{"compound": "elementary step BH₂* + * → BH* + H* on Rh(211)", "method": "r2SCAN+rVV10//rev-vdW-DF2", "remark": "the same calculation in rev-vdW-DF2 missed its lab check; the slab's lower magnetic state isn't used", "transition-state energy relative to the adsorbed reactant [eV]": 0.01}
{"compound": "SiO₂ on (11̄00) 4H-SiC", "system": "C atom (bonded to 4 Si at 1.88 to 1.89 Å; 6.4 Å into the 4H-SiC from the interface) in a stack", "method": "r2SCAN ΔSCF on HSE06 geometries", "remark": "atoms' shifts narrowly missed their lab check; one small model of the interface", "C 1s XPS peak shift toward higher binding energy from the average position inside the 4H-SiC [eV]": -0.01}
{"compound": "a-GaZnO (Ga:Zn = 5:1)", "system": "Ga atom (bonded to 5 O; to 4 O without the defect; 3.61 Å from the defect) at an O vacancy (charge +2; the missing O was bonded to 4 Ga; nearest metals Ga at 1.9 Å, Ga at 2.1 Å, Ga at 2.2 Å, Ga at 2.4 Å and Ga at 3.6 Å)", "method": "DFT (r2SCAN)", "remark": "not checked against measurements; a learned potential made the glass; without the cell's charged background, about 0.2 eV higher per unit of positive charge; with the core hole its sign may differ", "Ga 1s XPS binding energy shift (initial-state approximation) referenced to the mean of all Ga sites in the defect-free film [eV]": -0.14, "initial-state ΔBE(Ga 1s) vs. the same atom without the defect [eV]": -0.05}
{"compound": "a-InZnO (In:Zn = 2:1)", "system": "metal with a share of the trapped electrons at an O vacancy (charge 0)", "method": "HSE06 ΔSCF on r2SCAN geometries", "remark": "not checked against measurements; a learned potential made the glass; some sites may ionize in a larger cell", "average In 3d binding energy shift for 7 sites occupied by In, with respect to the In average in the defect-free film [eV]": -0.35, "lowest In 3d binding energy shift among 7 In sites with respect to the In average in the defect-free film [eV]": -1.11, "In 3d core-level binding energy shift relative to the In average in the defect-free film (maximum over 7 sites where the atom is In) [eV]": 0.02, "intersite spread in the chemical shift of the In 3d photoelectron binding energy (1σ, restricted to the 7 sites where that atom is In) [eV]": 0.39}
{"compound": "the aqueous cleavage of the Ge-O bond of GeH3-OH by H2O2 (keeping its O-O bond)", "system": "3 further explicit waters, etchant at 1 mol/L, associative path", "method": "r2SCAN-D4/SMD//B3LYP-D4", "remark": "this method missed its lab check", "Gibbs free energy barrier at 25 °C (largest rise from the reactants or any preceding minimum) [kJ mol⁻¹]": 68.2, "common logarithm of the transition-state theory (TST) rate per bond per second in 1 molar etchant at 25 °C": 0.9}
{"compound": "an isolated pair of neutral S and La atoms", "system": "lowest electronic state found, spin-unrestricted", "method": "scalar-relativistic ωB97M-V", "remark": "unlike r2SCAN's", "net number of unpaired electrons at 1.1 Å": 1}
{"compound": "elementary step CH₂CH(CH₂)O* + * → CH₂CH(CH)O* + H* on Mo(111)", "method": "r2SCAN+rVV10//rev-vdW-DF2", "remark": "not checked against measurements", "reaction energy for separately adsorbed reactants and products [eV]": -0.32}
{"compound": "a shorted capacitor of polar (Pca21) Hf0.5Zr0.5O2 (001) between NbN(110) electrodes", "system": "8 cation planes thick, ordered alloy, rock-salt NbN strained to fit the film, abrupt single-domain model, polarization counted from cubic fluorite, at the interface that the polarization points away from", "method": "r2SCAN+rVV10", "remark": "not checked against measurements; the film reconstructed here", "areal density of contacts between oxygen in the film and niobium in the electrode [per nm²]": 15.1, "d_min(O_film–Nb_electrode) [Å]": 2.05, "mean interfacial bond length between film O and electrode Nb [Å]": 2.17, "areal density of contacts between hafnium in the film and nitrogen in the electrode [per nm²]": 3.8, "d_min(Hf_film–N_electrode) [Å]": 2.29, "mean interfacial bond length between film Hf and electrode N [Å]": 2.38}